Computed values

| Crystal | Symmetry | System | Method | Result |
|---|---|---|---|---|
| MgAuSn | P6₃mc, no. 186 | on the lattice of YAuSn | PBEsol | avg. NN distance rNN 2.788 Å; avg. NN distance at the Mg site (14 neighbors) 3.346 Å |
| ScAs | Fm3̄m, no. 225 | on the lattice of ScP | PBEsol | avg. NN distance rNN 2.625 Å; avg. NN distance at the As site (6 neighbors) 2.625 Å |
| galena (PbS) | Fm3̄m, no. 225 | +3.6% biaxial strain in the (001) plane, other dimensions held | r²SCAN | avg. NN distance rNN 2.987 Å; shortest S–neighbor distance in the first coordination shell 2.987 Å; maximum distance from S to its first-shell neighbors 3.095 Å |
| Hf₂Al | I4/mcm, no. 140 | on the lattice of Hf2Ni | PBEsol | avg. NN distance rNN 2.665 Å; avg. NN distance at the Al site (10 neighbors) 2.702 Å |